Simulation summary

| crystal | space group | theory | remark | result |
|---|---|---|---|---|
| tetragonal CoCuAl3 | #129 | r2SCAN | - | largest site-resolved magnetic moment 0.58 μ_B; μ_0M_s 0.00 T; magnitude of the spin polarisation P at the Fermi energy 0.00 %; min(E_non-FM) − EFM -6 meV per magnetic atom |
| Ag5Mn4Ga5CrTe15 | Cm | r2SCAN | the magnetic order is undecided | largest site-resolved magnetic moment 4.35 μ_B; min(E_non-FM) − EFM -35 meV per magnetic atom |
| tetragonal NiIr2Zn | #139 | r2SCAN | - | largest site-resolved magnetic moment 0.92 μ_B; μ_0M_s 0.42 T; magnitude of the spin polarisation P at the Fermi energy 0.00 %; min(E_non-FM) − EFM 26 meV per magnetic atom |
| triclinic MgTaV2O6 | #1 | r2SCAN+U | the magnetic order is undecided | largest site-resolved magnetic moment 1.96 μ_B; μ_0M_s 0.00 T |
| Ba2InNpS6 | P21/c | r2SCAN | - | largest site-resolved magnetic moment 2.34 μ_B; μ_0M_s 0.09 T; min(E_non-FM) − EFM 11 meV per magnetic atom |
| tetragonal Mn2Co | #139 | r2SCAN | - | largest site-resolved magnetic moment 3.40 μ_B; μ_0M_s 0.00 T; magnitude of the spin polarisation P at the Fermi energy 0.00 %; min(E_non-FM) − EFM -182.9 meV per magnetic atom |
| CaMgCoH6 | F-43m | r2SCAN | - | largest site-resolved magnetic moment 0.46 μ_B; μ_0M_s 0.00 T; magnitude of the spin polarisation P at the Fermi energy 0.00 %; min(E_non-FM) − EFM -13 meV per magnetic atom |
| orthorhombic Fe5Ga | #65 | r2SCAN | - | largest site-resolved magnetic moment 2.82 μ_B; μ_0M_s 2.11 T; magnitude of the spin polarisation P at the Fermi energy 34 %; min(E_non-FM) − EFM 82 meV per magnetic atom |